r2SCAN gives wurtzite-structure ZnO with 4.17% cation-site occupancy by aluminum and 2.08% charge-compensating metal-site vacancies (stress-free, one quasi-random Zn45Al2O48 cell) (remark: not checked against measurements) a k_t² of 8.6 %.
LDA gives wurtzite ZnO doped with 8.33% Cd on the cation sites ((0001) film at -1% biaxial strain, one quasi-random Zn44Cd4O48 cell) (remark: not checked against measurements) a k_t² of 6.3 %.